Computed values

Ti on the W site at the (114)[1-10] symmetric tilt grain boundary in C11b WSi2 (energetically preferred site, 0.82 nm² of boundary area per solute atom) was studied in r²SCAN, where its shortest Ti-Si distance from the solute equals 2.53 Å, its shortest Ti-W distance from the solute equals 2.98 Å, its Bader charge of the Ti solute equals 1.28 e and its Voronoi volume of the Ti solute equals 14.4 Å³.